Simulation summary

| compound | space group | case | theory | remark | result |
|---|---|---|---|---|---|
| O6Si2Sn | No. 5 | - | SevenNet-0 (machine-learned potential) | - | volume per atom 15.0 A^3/atom |
| Ge3Ni2 | No. 164 | (10-10) facet, d_slab = 10.5 Å | WC | doubtful: it includes the strain energy of another functional's geometry | specific surface energy 1.30 J/m² |
| MoSSe | No. 187 | P substitutional on Se (P_Se), substitution level 1/8 | HSE06 | doubtful | net spin magnetic moment per cell 0.500 μB; max. atomic spin moment ms 0.104 μB |
| CoCuPt | No. 156 | Ru substitutional on Co (Ru_Co), 25% Ru doping | rSCAN | - | DOS within ~0.4 eV of EF 0.720 states/eV per atom; spin polarisation near the Fermi level -46.62 %; net spin magnetic moment per cell 8.229 μB; max. atomic spin moment ms 2.040 μB |
| Al4As3Sb | Cm | (010) surface, 4.1 Å film | r²SCAN | - | specific surface energy 0.62 J/m² |
| barium pernitride | No. 15 | (010) facet, d_slab = 6.5 Å | GGA-PBE | - | DOS within ~0.2 eV of EF 0.501 states/eV per atom |
| WGeSi | Cmcm | (010) surface, 4.0 Å film | GGA-PBE | - | work function Φ 4.34 eV |
| BCa3N3 | No. 123 | (110) facet, d_slab = 7.5 Å | GGA-PBEsol | - | average nearest-neighbor distance 1.880 Å; geometric slab thickness excluding atomic radii 5.008 Å; smallest interatomic separation 1.355 Å |
| ordered Hf0.5Ti0.5O2 | No. 12 | (100) facet, d_slab = 5.1 Å | GGA-PBE | - | average nearest-neighbor distance 1.938 Å; geometric slab thickness excluding atomic radii 3.541 Å; smallest interatomic separation 1.851 Å |
| Ga4NP3 | No. 8 | - | PET-OMAD-S (machine-learned potential) | - | volume per atom 17.7 A^3/atom |
| lanthanum yttrium oxide | No. 11 | (010) facet, d_slab = 3.8 Å | GGA-PBE | - | specific surface energy 0.86 J/m² |
| Al3GePdPt3 | No. 1 | - | GGA-PBE | doubtful: it includes the strain energy of another functional's geometry | heat of formation -0.82 eV/atom |